Calculated properties

## the reaction (CH3)3CNH2* → CH3C(CH2)(CH3)NH2* + H* on Ir(111) precovered with 1.9 hfac per nm², 1.61 nm² cell, hfac: hexafluoroacetylacetonate
rev-vdW-DF2 results
remark: this method missed its lab check on clean surfaces' barriers; any barrier to entering the layer is left out
apparent activation energy relative to the gas-phase reactant: -1.35 eV